Simulation summary

La2CoCuC (P4/mmm)
functional: N12
electronic DOS in a window of about ±0.2 eV centered on the Fermi energy: 0.544 states/eV per atom

Li4Cl3Br (Pm-3m), +2.4% biaxial strain in the (001) plane, other dimensions held
functional: DSH+SOC
calculated minimum direct energy gap: 8.685 eV

Ba₂Sr₂Zn₄Si₃Ge (I4mm)
functional: GAM
V/N: 25.0 Å3/atom

Ca4Al3GaAs4O4 (P1)
functional: GGA-PBEsol
remark: without LO-TO splitting
highest phonon wavenumber at q = 0 (without LO–TO splitting): 652 1/cm

Au₅In (P6̄2m)
functional: r2SCAN meta-GGA
heat of formation: -0.10 eV per atom

BaZn₂Pb₃S₆ (C2/m)
functional: r2SCAN meta-GGA
remark: without LO-TO splitting
highest phonon wavenumber at q = 0 (without LO–TO splitting): 313 1/cm

FeCo₃Sn₈ (P422)
functional: GGA-PBEsol
bulk modulus: 120 GPa

NaCd2InSe3S (Cm)
functional: GGA-PBEsol
V/N: 28.1 Å3/atom

CsClF6 (R-3), -0.8% biaxial strain in the (0001) plane
functional: r2SCAN meta-GGA
remark: doubtful: two programs disagree under PBEsol
frequency of the lowest Γ-point optical mode (negative values denote imaginary frequencies): 69.24 1/cm

AlIn₂GaO₄F₄ (Cm)
functional: SevenNet-0 (machine-learned potential)
Debye temperature (elastic): 380.8 K

MgZrAuAg (F4̄3m)
functional: TPSS
remark: doubtful: it includes the strain energy of another functional's geometry
heat of formation: -0.38 eV per atom

ZnSnF₆ (Fm3̄m)
functional: MS1
calculated minimum direct energy gap: 3.942 eV

delafossite AgInO2 (R-3m), +1.2% uniaxial strain along [1-100]
functional: r2SCAN meta-GGA
frequency of the lowest Γ-point optical mode (negative values denote imaginary frequencies): 81.06 1/cm

γ′-Ni3Al (Pm-3m)
functional: r²SCAN+rVV10
magnetization M: 0.22 Bohr magnetons per atom
measured: saturation moment per atom 0.0563 μB (magnetization measurement)

B2 CoFe (Pm3̄m), +1.2% biaxial strain parallel to (110)
functional: MACE-MPA-0 (machine-learned potential)
strain energy: 4.319 meV per atom
mean in-plane normal stress in the tension-positive convention: 4.836 GPa

NaZnSeH (R-3m)
functional: r²SCAN+SOC
hole effective mass (harmonic mean over directions): 0.599 m_e

LaZnSi (P4/nmm)
functional: HSE06 hybrid DFT
calculated E_gap: 0.00 eV

SrSiO3 (Pm-3m), -2.4% uniaxial strain along [110]
functional: DFT-LDA
strain energy: 7.888 meV per atom
uniaxial stress σ (positive in tension): -11.21 GPa

NaSbTe₂ (R3m)
functional: OFR2
hole effective mass (harmonic mean over directions): 0.519 m_e

Sr2Cu3Ge (R-3m)
functional: SevenNet-l3i5 (machine-learned potential)
V/N: 20.1 Å3/atom

RhPt2Zn4 (I4/mmm)
functional: HSE06 hybrid DFT
calculated E_gap: 0.00 eV

ScCu₂O₄ (I4₁/a)
functional: r2SCAN meta-GGA
magnetization M: 0.14 Bohr magnetons per atom

ScSbNi₂O₆ (R3), -1% biaxial strain parallel to (112̄0)
functional: HSE06 hybrid DFT
remark: not the ground state
magnetization M: 0.40 Bohr magnetons per atom

HfV₅Sn₂ (P4̄m2)
functional: GGA-PBEsol
frequency of the lowest Γ-point optical mode (negative values denote imaginary frequencies): 81.88 1/cm